First-principles data

We ran HSE06 + SOC on mobile electrons in K2Li(NH2)3 [P42/m, #84] and found that its Seebeck coefficient at 900 K and a carrier concentration of 1e+18 cm⁻³ is -555 μV K⁻¹, its Seebeck coefficient at 900 K and a carrier concentration of 1e+19 cm⁻³ is -358 μV K⁻¹ and its Seebeck coefficient at 900 K and a carrier concentration of 1e+20 cm⁻³ is -174 μV K⁻¹. We ran r²SCAN+rVV10 on KSb2 [C2/m, #12] (evaluated at temperature T = 300 K) and found that its third-order force as a percentage of the second-order force for classical thermal displacements is 23, its percentage share of four-phonon interactions in the scattering of heat-conducting phonons is 14 and its percentage contribution of tunneling to thermal conductivity is 6. We ran DFT (r2SCAN) on orthorhombic ZnSiN2 [Pna21, #33] and found that its valence band edge slope dE_v/dT at room temperature with fixed lattice parameters is 0.22 meV/K, its fixed-lattice zero-point renormalisation of the valence band edge is 183 meV and its valence band edge shift at room temperature (fixed lattice) is 219 meV. When Ni9O10 [P-1, #2] is calculated with r²SCAN+U and HSE06, the wavenumber of the most intense infrared band is 354 1/cm, the integrated IR intensity (strongest peak) is 2091 km/mol, the total infrared absorption intensity is 10284 km/mol and the highest infrared-active longitudinal optical mode frequency is 626 1/cm.